First-principles data

When the reaction SiH2Br2* → SiHBr2* + H* on Mo(321) is calculated with harmonic transition-state theory on optB88-vdW//rev-vdW-DF2 (remark: the same calculation in rev-vdW-DF2 missed its lab check on barriers; the path may rise further; it probably has a faster way to split; only an estimate, as no saddle converged; a reactant or product has no intact minimum), the log₁₀ of the forward rate constant k_f (s⁻¹) at 200 °C is 9.7, the log₁₀ of the forward rate constant k_f (s⁻¹) at 300 °C is 10.2, the log₁₀ of the forward rate constant k_f (s⁻¹) at 400 °C is 10.6 and the log10 of the probability of reaction per surface impingement from the gas at 300 °C is 0.0. We ran optB88-vdW//r2SCAN+rVV10 on hexamethyldisilazane adsorbed on bare TiN(100) (1.16 nm² cell) (remark: not checked against measurements) and found that its molecular adsorption energy (negative if bound) is -0.99 eV.